Simulation summary

| formula | case | theory | remark | length of the shortest sulfur–hydrogen bond [Å] | largest bonded S–H distance [Å] | bond length between adsorbate S and surface Al [Å] | H···F hydrogen-bond length (as donor) [Å] | height relative to the topmost heavy atom of the surface before adsorption [Å] |
|---|---|---|---|---|---|---|---|---|
| Al2O3 (amorphous, 7.2 surface F per nm²) | S atom (bonded to 2 H, and to Al of the surface; donating an H bond to F) of intact adsorbed H2S, coverage 0.90 per nm² | r2SCAN+rVV10 | one small patch, and a learned potential made the glass; the surface is metastable, as it has a lower form; a bond of the surface opens | 1.34 | 1.36 | 2.49 | 2.05 | 0.6 |